LAK predicts that SrCa5P4 (P2/m) has an E_f of -1.29 eV per atom.
r2SCAN with independent particles and HSE06's gap, at 589 nm predicts that BaSbO3 (Fm-3m) (gap: HSE06, wavelength: 589, thickness: 500) has a real part of the refractive index at 589 nm (provided the direct gap exceeds the photon energy) of 2.67 and an optical birefringence at λ = 589 nm (provided ħω is below the direct bandgap) of 0.000.
r2SCAN+U gives Mn2VO4 (Imma) a maximum local magnetic moment of 4.01 μB, a saturation magnetization of 0.00 T and a magnetic energy difference ΔE = E_other − E_FM (lowest-energy other order) of -23 meV per magnetic atom.
the learned potential PET-MAD, at its own relaxed structure and not DFT's predicts that CsAgTe2 (P4/nmm) has a MLIP-relaxed volume of 36.01 Å3/atom, a formation energy from a machine learning potential at its own optimized geometries of -0.633 eV per atom and a formation energy with respect to competing phases, with relaxations and energies from the same ML interatomic potential of 18 meV atom⁻¹.
r2SCAN+U gives PbMoF6 (R-3) (element: Li) an average Li binding energy at interstitial sites of 3.58 eV per atom, an average Li intercalation voltage of 3.58 V, a volumetric swelling on lithium uptake of 3.5 %, an energy of the Li-filled structure relative to competing phases of 33 meV atom⁻¹ and an average voltage V_ave on Li uptake of 3.58 V.
DFT-r2SCAN gives Mn4AsTe3 (P-6m2) an E_f of -0.46 eV per atom.
r2SCANh gives La2PH3 (P-3m1) a computed minimum vertical gap between the valence and conduction bands of 2.13 eV, a ρ of 5.28 g/cm³ and an energy above the lowest-energy combination of other phases of -34 meV atom⁻¹.
DFT-r2SCAN gives Li2ZnGeS4 (Pc) a magnetization M of 0.00 μ_B/atom.
DFT-r2SCAN predicts that ZrIn (R-3m) (no spin) has an atomic volume of 22.2 Å3/atom.
DFT-r2SCAN predicts that LiTlAlF6 (P-31c) has a maximum local magnetic moment of 0.25 μB, a saturation magnetization of 0.00 T and a magnetic energy difference ΔE = E_other − E_FM (lowest-energy other order) of -23 meV per magnetic atom.
r2SCAN+U predicts that NaVO3 (I41) has a magnetization M of 0.00 μ_B/atom.
DFT-r2SCAN gives Y3Zn11 (Immm) an atomic volume of 17.4 Å3/atom.
DFT-PBE predicts that CsMnPdCl5 (Imma) has a magnetization M of 0.00 μ_B/atom.
r2SCAN+rVV10 predicts that CsPb2I5 (I4/mcm) has an E_f of -1.01 eV per atom.
DFT-r2SCAN predicts that RbCdInF6 (Ima2) has an E_f of -2.75 eV per atom.
Experiment gives NaSn0.5Mn0.5S2 (alloy, trigonal, R-3m) a band gap of 0.7 eV. DFT-HSE06 gives Na2MnSnS4 (I-4) a computed minimum vertical gap between the valence and conduction bands of 2.92 eV.